Relaxed structures from a DFT study of these cases:
- tetrakis(dimethylamido)hafnium adsorbed on a full inhibitor layer of isopropanol (bound by iPrOH → C3H7O* + ½ H2; 3.4 per nm²) on bare Cu(111)
- the reaction [C3H7O]* + Hf(NMe2)4 → NMe2* + [C3H7O]Hf(NMe2)3 (Hf(NMe2)4 = tetrakis(dimethylamido)hafnium) at a full inhibitor layer of isopropanol (bound by iPrOH → C3H7O* + ½ H2; 3.4 per nm²) on bare Cu(111)
- the reaction Hf(NMe2)4 → C8H23HfN4* + H* (by C-H scission; Hf(NMe2)4 = tetrakis(dimethylamido)hafnium) at a full inhibitor layer of isopropanol (bound by iPrOH → C3H7O* + ½ H2; 3.4 per nm²) on bare Cu(111)
- the reaction Hf(NMe2)4 → Hf(NMe2)3* + NMe2* (Hf(NMe2)4 = tetrakis(dimethylamido)hafnium) at a full inhibitor layer of isopropanol (bound by iPrOH → C3H7O* + ½ H2; 3.4 per nm²) on bare Cu(111)
- tetrakis(dimethylamido)hafnium adsorbed on a full inhibitor layer of isopropanol (bound by iPrOH → C3H7O* + ½ H2; 3.4 per nm²), less one molecule per cell, on bare Cu(111)
- the reaction [C3H7O]* + Hf(NMe2)4 → NMe2* + [C3H7O]Hf(NMe2)3 (Hf(NMe2)4 = tetrakis(dimethylamido)hafnium) at a full inhibitor layer of isopropanol (bound by iPrOH → C3H7O* + ½ H2; 3.4 per nm²), less one molecule per cell, on bare Cu(111)
- the reaction Hf(NMe2)4 → Hf(NMe2)3* + NMe2* (Hf(NMe2)4 = tetrakis(dimethylamido)hafnium) at a full inhibitor layer of isopropanol (bound by iPrOH → C3H7O* + ½ H2; 3.4 per nm²), less one molecule per cell, on bare Cu(111)

They can include metastable forms and reference structures, such as a clean host or a free molecule. Learned potentials proposed many of the starting structures, and made any amorphous part.

A slab (C20Cu108H52HfN4O4), relaxed in r2SCAN+rVV10 with the first 54 atoms held:
189
Lattice="13.0813 0 0 -6.5407 11.3288 0 0 0 27.5" pbc="T T F"
Cu 2.907 0 6
Cu 7.267 0 6
Cu 11.628 0 6
Cu 0.727 1.259 6
Cu 5.087 1.259 6
Cu 9.448 1.259 6
Cu -1.454 2.518 6
Cu 2.907 2.518 6
Cu 7.267 2.518 6
Cu 0.727 3.776 6
Cu 5.087 3.776 6
Cu 9.448 3.776 6
Cu -1.454 5.035 6
Cu 2.907 5.035 6
Cu 7.267 5.035 6
Cu -3.634 6.294 6
Cu 0.727 6.294 6
Cu 5.087 6.294 6
Cu -1.454 7.553 6
Cu 2.907 7.553 6
Cu 7.267 7.553 6
Cu -3.634 8.811 6
Cu 0.727 8.811 6
Cu 5.087 8.811 6
Cu -5.814 10.07 6
Cu -1.453 10.07 6
Cu 2.907 10.07 6
Cu 1.454 0 8.055
Cu 5.814 0 8.055
Cu 10.174 0 8.055
Cu -0.727 1.259 8.055
Cu 3.634 1.259 8.055
Cu 7.994 1.259 8.055
Cu 1.454 2.518 8.055
Cu 5.814 2.518 8.055
Cu 10.174 2.518 8.055
Cu -0.727 3.776 8.055
Cu 3.634 3.776 8.055
Cu 7.994 3.776 8.055
Cu -2.907 5.035 8.055
Cu 1.454 5.035 8.055
Cu 5.814 5.035 8.055
Cu -0.727 6.294 8.055
Cu 3.634 6.294 8.055
Cu 7.994 6.294 8.055
Cu -2.907 7.553 8.055
Cu 1.454 7.553 8.055
Cu 5.814 7.553 8.055
Cu -5.087 8.811 8.055
Cu -0.727 8.811 8.055
Cu 3.634 8.811 8.055
Cu -2.907 10.07 8.055
Cu 1.454 10.07 8.055
Cu 5.814 10.07 8.055
Cu 2.171 1.239 10.069
Cu 6.53 1.242 10.069
Cu 10.897 1.235 10.092
Cu -0.002 2.523 10.103
Cu 4.35 2.497 10.063
Cu 8.713 2.505 10.068
Cu 2.166 3.77 10.102
Cu 6.542 3.778 10.093
Cu 10.893 3.776 10.073
Cu -0.003 5.024 10.103
Cu 4.332 5.018 10.101
Cu 8.719 5.038 10.102
Cu 2.165 6.272 10.095
Cu 6.549 6.28 10.091
Cu -0.02 7.521 10.148
Cu 8.719 7.539 10.101
Cu 4.362 7.552 10.091
Cu 2.172 8.813 10.096
Cu 6.525 8.782 10.123
Cu -4.364 10.047 10.066
Cu -0.038 10.056 10.122
Cu 4.348 10.061 10.107
Cu -2.174 11.277 10.134
Cu 2.177 11.303 10.1
Cu 6.512 11.318 10.082
Cu -2.186 6.321 10.175
Cu -2.145 8.794 10.206
Cu 0.725 1.231 12.102
Cu 5.076 1.268 12.076
Cu 9.416 1.269 12.099
Cu 2.909 2.463 12.077
Cu 7.258 2.481 12.093
Cu 11.599 2.503 12.113
Cu 5.072 3.734 12.098
Cu 9.446 3.725 12.093
Cu 7.207 4.93 12.138
Cu -1.486 4.988 12.096
Cu 0.714 6.297 12.146
Cu 5.053 6.267 12.081
Cu 2.891 7.535 12.075
Cu -3.645 8.828 12.1
Cu 0.717 8.819 12.096
Cu -5.807 10.075 12.074
Cu -3.665 11.319 12.093
Cu 0.711 11.321 12.094
Cu 11.65 0.056 12.167
Cu 0.676 3.688 12.155
Cu 2.959 4.999 12.188
Cu -3.603 6.282 12.171
Cu 7.23 7.6 12.161
Cu 5.073 8.752 12.173
Cu 2.84 10.065 12.193
Cu -1.473 10.089 12.443
Cu -1.458 7.587 12.453
O 7.907 6.228 13.461
O 4.393 10.102 13.505
O 1.478 4.859 13.552
H 4.925 0.997 13.928
H -1.043 5.36 14.182
H -3.988 10.055 14.324
H 0.896 7.082 14.409
H 7.301 0.22 14.454
N -1.226 7.468 14.536
O -1.547 10.375 14.57
H 1.921 2.442 14.651
H -2.636 5.915 14.738
H 0.431 8.76 14.691
H 5.586 5.956 14.752
H 7.628 9.21 14.841
C 5.193 0.426 14.857
H 0.224 2.893 14.883
H 7.182 4.058 14.852
H 3.739 4.286 14.881
C -1.564 6.074 14.854
C 7.72 6.126 14.879
H 6.168 7.623 14.9
C 0.169 7.722 14.928
C 4.453 10.107 14.936
H 8.924 4.322 15.005
C 1.606 4.552 14.951
H 3.928 8.025 15.009
H 11.194 0.92 15.05
H 6.835 1.814 15.057
H 2.561 9.135 15.141
H 9.524 0.338 15.156
C 6.643 0.743 15.161
C 1.247 3.102 15.209
H 3.224 5.946 15.214
C 6.328 6.599 15.24
C -4.65 9.887 15.182
H 5.502 9.936 15.215
C 7.944 4.692 15.317
H 8.46 6.795 15.335
C 3.005 4.896 15.418
C 3.597 8.969 15.448
H -5.129 10.856 15.409
C 10.555 0.132 15.458
H 0.89 5.184 15.49
H 3.217 0.774 15.669
C 4.256 0.991 15.913
H 4.378 2.078 15.949
H -1.288 5.809 15.881
H 0.329 7.545 16.011
Hf -1.92 8.906 16.138
H 6.903 0.433 16.171
H 1.334 2.864 16.273
H 6.164 6.558 16.32
N -3.916 9.357 16.305
H 7.864 4.596 16.402
H 10.612 0.163 16.549
H 3.117 4.718 16.491
H 3.639 8.888 16.536
H 1.255 9.661 16.726
H 4.484 0.588 16.9
H 8.963 6.791 17.199
H -3.011 5.412 17.34
H 7.408 8.751 17.314
N -2.12 7.336 17.544
C -4.752 9.331 17.486
N -0.686 9.835 17.506
C -3.231 6.429 17.714
C 0.744 9.907 17.655
H -5.066 10.347 17.774
H 1.078 10.915 17.953
H -0.683 5.864 18.088
H -0.182 7.546 18.34
H -4.225 8.881 18.326
C -1.035 6.871 18.384
H 1.118 9.221 18.437
H -2.422 10.202 18.646
C -1.334 10.223 18.743
H -3.487 6.314 18.78
H -1.052 11.246 19.039
H -1.348 6.783 19.437
H -1.065 9.555 19.577

A slab (C12Cu108H28O4), relaxed in r2SCAN+rVV10 with the first 54 atoms held:
152
Lattice="13.0813 0 0 -6.5407 11.3288 0 0 0 25" pbc="T T F"
Cu 2.907 0 6
Cu 7.267 0 6
Cu 11.628 0 6
Cu 0.727 1.259 6
Cu 5.087 1.259 6
Cu 9.448 1.259 6
Cu -1.454 2.518 6
Cu 2.907 2.518 6
Cu 7.267 2.518 6
Cu 0.727 3.776 6
Cu 5.087 3.776 6
Cu 9.448 3.776 6
Cu -1.454 5.035 6
Cu 2.907 5.035 6
Cu 7.267 5.035 6
Cu -3.634 6.294 6
Cu 0.727 6.294 6
Cu 5.087 6.294 6
Cu -1.454 7.553 6
Cu 2.907 7.553 6
Cu 7.267 7.553 6
Cu -3.634 8.811 6
Cu 0.727 8.811 6
Cu 5.087 8.811 6
Cu -5.814 10.07 6
Cu -1.453 10.07 6
Cu 2.907 10.07 6
Cu 1.454 0 8.056
Cu 5.814 0 8.056
Cu 10.174 0 8.056
Cu -0.727 1.259 8.056
Cu 3.634 1.259 8.056
Cu 7.994 1.259 8.056
Cu 1.454 2.518 8.056
Cu 5.814 2.518 8.056
Cu 10.174 2.518 8.056
Cu -0.727 3.776 8.056
Cu 3.634 3.776 8.056
Cu 7.994 3.776 8.056
Cu -2.907 5.035 8.056
Cu 1.454 5.035 8.056
Cu 5.814 5.035 8.056
Cu -0.727 6.294 8.056
Cu 3.634 6.294 8.056
Cu 7.994 6.294 8.056
Cu -2.907 7.553 8.056
Cu 1.454 7.553 8.056
Cu 5.814 7.553 8.056
Cu -5.087 8.811 8.056
Cu -0.727 8.811 8.056
Cu 3.634 8.811 8.056
Cu -2.907 10.07 8.056
Cu 1.454 10.07 8.056
Cu 5.814 10.07 8.056
Cu 2.17 1.245 10.077
Cu 6.528 1.239 10.106
Cu 10.904 1.228 10.104
Cu -0.004 2.522 10.113
Cu 4.361 2.485 10.105
Cu 8.713 2.507 10.077
Cu 2.165 3.774 10.106
Cu 6.542 3.78 10.106
Cu 10.891 3.765 10.076
Cu 0.001 5.024 10.106
Cu 4.332 5.018 10.099
Cu 8.709 5.029 10.116
Cu -2.206 6.281 10.106
Cu 2.168 6.269 10.106
Cu 6.542 6.28 10.097
Cu 0.005 7.525 10.103
Cu 8.711 7.53 10.097
Cu 4.365 7.558 10.111
Cu -2.173 8.815 10.101
Cu 2.175 8.8 10.077
Cu 6.535 8.795 10.142
Cu -4.387 10.055 10.109
Cu -0.013 10.069 10.104
Cu 4.366 10.06 10.103
Cu -2.173 11.315 10.105
Cu 2.156 11.32 10.113
Cu 6.524 11.307 10.1
Cu 0.73 1.259 12.1
Cu 9.439 1.257 12.126
Cu 2.901 2.48 12.1
Cu 7.281 2.509 12.105
Cu 11.601 2.509 12.126
Cu 9.458 3.725 12.113
Cu 5.075 3.754 12.116
Cu -1.486 5.004 12.103
Cu 5.055 6.268 12.094
Cu -1.458 7.532 12.114
Cu 2.892 7.556 12.106
Cu 7.243 7.569 12.14
Cu -3.624 8.807 12.095
Cu 0.734 8.781 12.097
Cu 2.875 10.05 12.1
Cu -3.658 11.328 12.102
Cu 11.582 0.052 12.169
Cu 5.05 1.309 12.187
Cu 0.672 3.696 12.185
Cu 7.217 4.943 12.184
Cu 2.967 5.013 12.181
Cu -3.561 6.276 12.188
Cu 0.677 6.335 12.183
Cu 5.022 8.736 12.199
Cu -1.493 9.988 12.179
Cu -5.748 10.076 12.197
Cu 0.791 11.32 12.188
O 1.442 5.008 13.48
O 7.979 6.266 13.473
O 5.787 10.068 13.496
O -0.745 11.298 13.482
H 12.474 1.006 14.934
C 1.47 5.005 14.913
C 7.962 6.278 14.905
C 5.707 10.194 14.923
H 3.724 11.03 14.919
C -0.766 11.269 14.915
H 0.924 0.114 15.004
H 3.822 0.853 15.004
H 1.658 2.859 15
H 3.2 3.733 15.038
H 6.025 5.339 15.009
H 3.187 6.295 15.041
H 5.978 7.107 14.991
H 1.636 7.154 15.01
H -3.328 7.469 15.035
H -4.827 8.408 15.007
H -0.514 9.136 15.04
H 3.766 9.258 14.994
H 1.008 10.045 15.005
H -2.733 10.408 15.033
H 0.423 5 15.247
H 8.48 5.367 15.234
H 6.294 0.847 15.255
H 6.221 9.322 15.348
C 4.252 10.172 15.349
C 12.969 0.126 15.358
C 2.164 3.746 15.393
C 6.522 6.239 15.38
C 2.151 6.271 15.398
C 8.721 7.496 15.394
C -0.013 10.043 15.396
C -2.205 11.297 15.393
H -0.109 0.216 16.447
H 4.164 10.216 16.437
H 2.167 3.693 16.485
H 6.466 6.249 16.471
H 2.156 6.318 16.49
H -4.352 7.543 16.486
H 0.029 10.014 16.488
H -2.253 11.316 16.484

A slab (C20Cu108H52HfN4O4), relaxed in r2SCAN+rVV10 with the first 54 atoms held:
189
Lattice="13.0813 0 0 -6.5407 11.3288 0 0 0 27.5" pbc="T T F"
Cu 2.907 0 6
Cu 7.267 0 6
Cu 11.628 0 6
Cu 0.727 1.259 6
Cu 5.087 1.259 6
Cu 9.448 1.259 6
Cu -1.454 2.518 6
Cu 2.907 2.518 6
Cu 7.267 2.518 6
Cu 0.727 3.776 6
Cu 5.087 3.776 6
Cu 9.448 3.776 6
Cu -1.454 5.035 6
Cu 2.907 5.035 6
Cu 7.267 5.035 6
Cu -3.634 6.294 6
Cu 0.727 6.294 6
Cu 5.087 6.294 6
Cu -1.454 7.553 6
Cu 2.907 7.553 6
Cu 7.267 7.553 6
Cu -3.634 8.811 6
Cu 0.727 8.811 6
Cu 5.087 8.811 6
Cu -5.814 10.07 6
Cu -1.453 10.07 6
Cu 2.907 10.07 6
Cu 1.454 0 8.055
Cu 5.814 0 8.055
Cu 10.174 0 8.055
Cu -0.727 1.259 8.055
Cu 3.634 1.259 8.055
Cu 7.994 1.259 8.055
Cu 1.454 2.518 8.055
Cu 5.814 2.518 8.055
Cu 10.174 2.518 8.055
Cu -0.727 3.776 8.055
Cu 3.634 3.776 8.055
Cu 7.994 3.776 8.055
Cu -2.907 5.035 8.055
Cu 1.454 5.035 8.055
Cu 5.814 5.035 8.055
Cu -0.727 6.294 8.055
Cu 3.634 6.294 8.055
Cu 7.994 6.294 8.055
Cu -2.907 7.553 8.055
Cu 1.454 7.553 8.055
Cu 5.814 7.553 8.055
Cu -5.087 8.811 8.055
Cu -0.727 8.811 8.055
Cu 3.634 8.811 8.055
Cu -2.907 10.07 8.055
Cu 1.454 10.07 8.055
Cu 5.814 10.07 8.055
Cu 2.171 1.244 10.076
Cu 6.528 1.238 10.108
Cu 10.904 1.23 10.101
Cu 0 2.526 10.116
Cu 4.362 2.484 10.106
Cu 8.71 2.504 10.076
Cu 2.166 3.771 10.105
Cu 6.545 3.78 10.11
Cu 10.891 3.764 10.073
Cu 0.008 5.024 10.114
Cu 4.334 5.017 10.094
Cu 8.707 5.033 10.12
Cu -2.209 6.282 10.105
Cu 2.167 6.27 10.105
Cu 6.542 6.279 10.093
Cu 0.006 7.519 10.11
Cu 8.712 7.533 10.092
Cu 4.365 7.559 10.109
Cu -2.173 8.813 10.1
Cu 2.174 8.8 10.076
Cu 6.534 8.8 10.137
Cu -4.388 10.056 10.111
Cu -0.012 10.066 10.105
Cu 4.364 10.061 10.1
Cu -2.173 11.313 10.106
Cu 2.156 11.32 10.113
Cu 6.525 11.31 10.099
Cu 0.731 1.26 12.102
Cu 9.44 1.259 12.126
Cu 2.903 2.476 12.097
Cu 7.28 2.51 12.111
Cu 11.604 2.508 12.12
Cu 9.453 3.727 12.101
Cu 5.077 3.753 12.115
Cu -1.478 5.004 12.085
Cu 5.055 6.268 12.086
Cu -1.455 7.528 12.115
Cu 2.893 7.556 12.105
Cu 7.241 7.573 12.117
Cu -3.625 8.807 12.094
Cu 0.735 8.773 12.102
Cu 2.873 10.05 12.097
Cu -3.658 11.326 12.104
Cu 11.582 0.049 12.159
Cu 5.053 1.305 12.19
Cu 0.681 3.698 12.208
Cu 7.216 4.946 12.202
Cu 2.964 5.015 12.157
Cu -3.575 6.281 12.192
Cu 0.69 6.323 12.214
Cu 5.022 8.742 12.194
Cu -1.493 9.981 12.174
Cu -5.753 10.081 12.204
Cu 0.791 11.319 12.187
O 1.503 4.979 13.527
O 7.938 6.303 13.492
O 5.772 10.068 13.511
O -0.748 11.282 13.482
H -2.522 5.872 14.569
H -1.087 4.861 14.722
H 12.224 1.072 14.841
H 3.583 3.839 14.835
H 5.821 7.291 14.774
H 8.033 8.608 14.798
H 3.571 10.883 14.768
H 8.671 2.067 14.881
H 2.131 2.825 14.928
H 10.388 4.14 14.869
C 1.732 4.943 14.941
H 3.318 6.394 14.895
C 7.808 6.472 14.908
C 5.62 10.247 14.925
C -0.771 11.229 14.914
H 0.728 0.305 15.034
H 3.798 0.766 15.012
H 5.867 5.531 14.958
H -3.529 7.739 15.009
H -0.459 9.103 15.001
H 3.77 9.137 14.997
H 1.036 10.053 15.002
H -2.72 10.322 15.025
C -2.099 5.023 15.133
H 1.702 7.096 15.096
C 12.758 0.251 15.333
H 6.264 0.814 15.266
C 2.593 3.746 15.296
C 6.336 6.465 15.279
C 8.503 7.76 15.31
C 4.155 10.118 15.292
H 0.753 4.822 15.423
H 8.309 5.616 15.382
C 2.346 6.258 15.382
H 6.181 9.441 15.416
C 0.011 10.017 15.381
C -2.21 11.219 15.392
H 6.717 3.33 15.734
C 8.951 1.907 15.94
H 10.043 1.798 15.968
H 8.523 0.94 16.249
H 12.692 0.39 16.415
H 2.717 3.665 16.379
H 6.197 6.575 16.358
H -1.797 7.346 16.422
H 8.452 7.927 16.389
H 4.007 10.245 16.368
H 2.491 6.279 16.465
H 0.042 9.966 16.473
H -2.258 11.227 16.484
N -2.103 5.255 16.558
H -0.323 6.405 16.662
N 8.513 2.994 16.791
C 7.079 3.159 16.761
C -1.389 6.459 16.928
H 6.556 2.268 17.142
H 6.772 4.011 17.373
Hf 9.997 3.967 17.798
H 8.178 6.055 17.874
H 0.259 2.079 18.007
H -1.457 6.627 18.007
H -0.006 3.815 18.233
H 11.426 0.524 18.413
N 11.363 2.642 18.521
C -0.286 2.826 18.606
H 9.867 1.213 18.892
C 10.951 1.335 18.988
C 8.333 6.07 18.961
H 8.684 7.081 19.22
N 9.28 5.047 19.355
H 7.348 5.928 19.431
H 0.074 2.737 19.641
H 11.211 1.177 20.045
C 9.535 5.045 20.775
H 10.258 4.267 21.027
H -3.14 6.01 21.115
H 8.618 4.86 21.354

A slab (C20Cu108H52HfN4O4), relaxed in r2SCAN+rVV10 with the first 54 atoms held:
189
Lattice="13.0813 0 0 -6.5407 11.3288 0 0 0 27.5" pbc="T T F"
Cu 2.907 0 6
Cu 7.267 0 6
Cu 11.628 0 6
Cu 0.727 1.259 6
Cu 5.087 1.259 6
Cu 9.448 1.259 6
Cu -1.454 2.518 6
Cu 2.907 2.518 6
Cu 7.267 2.518 6
Cu 0.727 3.776 6
Cu 5.087 3.776 6
Cu 9.448 3.776 6
Cu -1.454 5.035 6
Cu 2.907 5.035 6
Cu 7.267 5.035 6
Cu -3.634 6.294 6
Cu 0.727 6.294 6
Cu 5.087 6.294 6
Cu -1.454 7.553 6
Cu 2.907 7.553 6
Cu 7.267 7.553 6
Cu -3.634 8.811 6
Cu 0.727 8.811 6
Cu 5.087 8.811 6
Cu -5.814 10.07 6
Cu -1.453 10.07 6
Cu 2.907 10.07 6
Cu 1.454 0 8.055
Cu 5.814 0 8.055
Cu 10.174 0 8.055
Cu -0.727 1.259 8.055
Cu 3.634 1.259 8.055
Cu 7.994 1.259 8.055
Cu 1.454 2.518 8.055
Cu 5.814 2.518 8.055
Cu 10.174 2.518 8.055
Cu -0.727 3.776 8.055
Cu 3.634 3.776 8.055
Cu 7.994 3.776 8.055
Cu -2.907 5.035 8.055
Cu 1.454 5.035 8.055
Cu 5.814 5.035 8.055
Cu -0.727 6.294 8.055
Cu 3.634 6.294 8.055
Cu 7.994 6.294 8.055
Cu -2.907 7.553 8.055
Cu 1.454 7.553 8.055
Cu 5.814 7.553 8.055
Cu -5.087 8.811 8.055
Cu -0.727 8.811 8.055
Cu 3.634 8.811 8.055
Cu -2.907 10.07 8.055
Cu 1.454 10.07 8.055
Cu 5.814 10.07 8.055
Cu 2.168 1.248 10.074
Cu 6.526 1.236 10.107
Cu 10.904 1.235 10.101
Cu -0.002 2.527 10.11
Cu 4.362 2.485 10.103
Cu 8.713 2.508 10.074
Cu 2.167 3.775 10.098
Cu 6.541 3.78 10.103
Cu 10.894 3.778 10.087
Cu -0.008 5.029 10.144
Cu 4.333 5.019 10.094
Cu 8.717 5.035 10.133
Cu -2.2 6.277 10.085
Cu 2.165 6.273 10.103
Cu 6.543 6.278 10.091
Cu 0.002 7.519 10.12
Cu 8.721 7.526 10.098
Cu 4.365 7.56 10.104
Cu -2.166 8.801 10.109
Cu 2.177 8.804 10.072
Cu 6.536 8.8 10.133
Cu -4.389 10.06 10.1
Cu -0.012 10.068 10.106
Cu 4.364 10.065 10.102
Cu -2.177 11.313 10.102
Cu 2.152 11.322 10.114
Cu 6.522 11.314 10.104
Cu 2.875 0.005 12.098
Cu 0.73 1.269 12.108
Cu 9.438 1.253 12.125
Cu 2.9 2.481 12.096
Cu 7.272 2.506 12.1
Cu 11.609 2.516 12.126
Cu 9.447 3.708 12.118
Cu 5.073 3.756 12.114
Cu 5.054 6.267 12.085
Cu 2.898 7.565 12.098
Cu 7.24 7.57 12.112
Cu -3.638 8.831 12.078
Cu 0.738 8.782 12.1
Cu 2.87 10.056 12.097
Cu 11.585 0.062 12.172
Cu 5.045 1.305 12.181
Cu 0.712 3.711 12.183
Cu 7.216 4.939 12.19
Cu -1.497 4.993 12.18
Cu 2.953 5.015 12.154
Cu -3.571 6.287 12.209
Cu 0.726 6.327 12.216
Cu -1.443 7.528 12.158
Cu 5.024 8.741 12.182
Cu -1.491 9.986 12.169
Cu -5.761 10.084 12.192
Cu 0.781 11.322 12.2
H -2.099 6.3 13.121
O 7.929 6.294 13.497
O 5.76 10.055 13.516
O -0.783 11.294 13.509
O 1.532 5.028 13.613
H -0.48 4.428 14.359
H 3.454 6.56 14.711
H 7.708 2.749 14.804
H -1.53 2.968 14.832
H 3.762 3.985 14.76
H 7.891 8.591 14.759
H 3.56 9.524 14.839
H 3.612 0.636 14.905
C -1.305 4.025 14.94
C 7.903 6.45 14.905
H 5.832 7.009 14.934
H -3.58 7.894 14.878
H -2.777 10.202 14.947
C 5.617 10.151 14.93
C -0.895 11.252 14.929
H 3.779 11.279 14.894
H -0.381 0.904 15.029
C 1.916 5.081 14.986
H 2.344 2.968 15.05
H 6.111 5.274 15.095
H -1.155 6.537 15.062
H 1.857 7.239 15.052
H -0.437 9.158 15.071
H 0.984 10.207 15.129
H -5.549 11.125 15.131
H 9.389 2.474 15.199
H 6.038 0.876 15.308
C 2.825 3.912 15.324
H 8.544 5.656 15.334
C 2.544 6.426 15.305
C 8.478 7.813 15.254
C 4.152 10.327 15.288
C -2.354 11.137 15.33
C 6.48 6.257 15.397
H 5.966 9.204 15.363
C 6.496 11.277 15.445
C -0.053 10.106 15.462
C 8.365 2.345 15.59
H 1.002 4.978 15.594
H 8.194 1.263 15.663
N -1.906 4.731 15.869
C -1.482 6.125 16.022
H -4.608 8.004 16.331
H 3.056 3.895 16.394
H 2.804 6.496 16.366
H -2.307 6.729 16.401
H 4.005 10.305 16.371
H -2.463 11.155 16.419
H 13.005 0.003 16.536
H 6.402 6.351 16.485
H 6.118 3.362 16.619
H -0.074 10.075 16.556
H -0.654 6.193 16.736
N 8.186 3.028 16.864
C 6.831 2.97 17.358
Hf 9.954 3.785 17.402
H 6.532 1.936 17.582
H 8.384 6.062 17.651
H 0.064 2.054 17.851
H 11.432 0.213 18.099
N 11.058 2.29 18.151
H -0.462 3.711 18.157
H 9.731 0.68 18.274
H 6.737 3.557 18.274
C -0.646 2.662 18.428
C 10.751 0.939 18.562
C 8.815 6.164 18.655
H -3.773 7.145 18.7
N 9.736 5.077 18.929
H 7.975 6.176 19.364
H -0.401 2.554 19.494
H 10.842 0.825 19.652
C -2.789 5.143 20.26
H -2.119 4.301 20.434
H -2.222 6.072 20.414
H 9.504 5.114 21.026

A slab (C12Cu108H28O4), relaxed in r2SCAN+rVV10 with the first 54 atoms held:
152
Lattice="13.0813 0 0 -6.5407 11.3288 0 0 0 25" pbc="T T F"
Cu 2.907 0 6
Cu 7.267 0 6
Cu 11.628 0 6
Cu 0.727 1.259 6
Cu 5.087 1.259 6
Cu 9.448 1.259 6
Cu -1.454 2.518 6
Cu 2.907 2.518 6
Cu 7.267 2.518 6
Cu 0.727 3.776 6
Cu 5.087 3.776 6
Cu 9.448 3.776 6
Cu -1.454 5.035 6
Cu 2.907 5.035 6
Cu 7.267 5.035 6
Cu -3.634 6.294 6
Cu 0.727 6.294 6
Cu 5.087 6.294 6
Cu -1.454 7.553 6
Cu 2.907 7.553 6
Cu 7.267 7.553 6
Cu -3.634 8.811 6
Cu 0.727 8.811 6
Cu 5.087 8.811 6
Cu -5.814 10.07 6
Cu -1.453 10.07 6
Cu 2.907 10.07 6
Cu 1.454 0 8.056
Cu 5.814 0 8.056
Cu 10.174 0 8.056
Cu -0.727 1.259 8.056
Cu 3.634 1.259 8.056
Cu 7.994 1.259 8.056
Cu 1.454 2.518 8.056
Cu 5.814 2.518 8.056
Cu 10.174 2.518 8.056
Cu -0.727 3.776 8.056
Cu 3.634 3.776 8.056
Cu 7.994 3.776 8.056
Cu -2.907 5.035 8.056
Cu 1.454 5.035 8.056
Cu 5.814 5.035 8.056
Cu -0.727 6.294 8.056
Cu 3.634 6.294 8.056
Cu 7.994 6.294 8.056
Cu -2.907 7.553 8.056
Cu 1.454 7.553 8.056
Cu 5.814 7.553 8.056
Cu -5.087 8.811 8.056
Cu -0.727 8.811 8.056
Cu 3.634 8.811 8.056
Cu -2.907 10.07 8.056
Cu 1.454 10.07 8.056
Cu 5.814 10.07 8.056
Cu 2.183 1.239 10.11
Cu 6.532 1.247 10.085
Cu 10.91 1.235 10.102
Cu 0 2.513 10.082
Cu 8.727 2.509 10.071
Cu 2.18 3.738 10.123
Cu 6.522 3.774 10.104
Cu 10.902 3.768 10.081
Cu -0.009 5.028 10.087
Cu 4.349 5.03 10.099
Cu 8.702 5.023 10.116
Cu -2.184 6.278 10.079
Cu 2.165 6.279 10.077
Cu 6.524 6.268 10.109
Cu -0.009 7.541 10.083
Cu 4.357 7.537 10.133
Cu 8.719 7.534 10.076
Cu -2.174 8.809 10.122
Cu 2.173 8.814 10.095
Cu 6.519 8.788 10.09
Cu -4.351 10.069 10.109
Cu -0.018 10.072 10.112
Cu 4.354 10.062 10.1
Cu -2.194 11.316 10.125
Cu 2.165 11.308 10.134
Cu 6.522 11.307 10.105
Cu 4.348 2.514 10.156
Cu 0.66 1.265 12.086
Cu 5.098 1.31 12.114
Cu 9.461 1.289 12.105
Cu -1.461 2.533 12.129
Cu 7.324 2.52 12.069
Cu 0.68 3.787 12.126
Cu 9.484 3.766 12.133
Cu -1.462 5.028 12.136
Cu 2.84 5.029 12.111
Cu -3.606 6.285 12.128
Cu 0.692 6.274 12.142
Cu -1.461 7.51 12.131
Cu 2.845 7.503 12.109
Cu 7.296 7.549 12.099
Cu -3.65 8.765 12.135
Cu 0.708 8.758 12.104
Cu 7.267 10.028 12.093
Cu 11.636 0.039 12.206
Cu 2.839 2.538 12.244
Cu 5.048 3.747 12.164
Cu 7.371 5.031 12.172
Cu 5.027 6.329 12.176
Cu 5.114 8.763 12.158
Cu -1.509 9.972 12.196
Cu 2.851 10.025 12.163
Cu -3.696 11.271 12.197
Cu 0.797 11.328 12.179
O 5.784 0.014 13.441
O 5.868 5.044 13.468
O 4.333 10.015 13.51
O 2.825 1.213 13.724
H 0.85 0.957 14.297
H 6.402 2.227 14.729
C 1.848 1.119 14.764
C 5.667 0.22 14.858
H 1.619 3.261 14.885
C 5.929 5.085 14.902
H 7.216 6.817 14.916
C 4.241 9.821 14.925
H 4.646 0.577 15.015
H 5.483 7.178 14.997
H 6.362 9.453 15.043
H -4.32 10.337 15.046
H 2.238 10.567 14.987
H 7.662 1.04 15.08
H 4.398 3.588 15.062
H 3.797 5.249 15.123
H 3.92 8.781 15.084
H 6.736 4.406 15.208
H 10.021 0.464 15.291
C 6.626 1.312 15.286
C 6.262 6.494 15.343
H -1.459 9.519 15.253
H 0.287 9.785 15.314
C 4.608 4.589 15.446
H 5.864 11.104 15.448
C 5.598 10.05 15.547
C 3.191 10.755 15.481
C 1.778 2.41 15.554
C -0.683 10.223 15.564
C -4.383 11.25 15.645
H 2.707 2.569 16.106
H 3.111 0.065 16.157
H 0.953 2.374 16.27
H 6.521 1.526 16.353
H 6.329 6.559 16.431
H -5.152 11.118 16.407
H 4.616 4.552 16.538
H 5.595 9.789 16.609
H -0.738 10.346 16.649
H 3.062 10.615 16.557
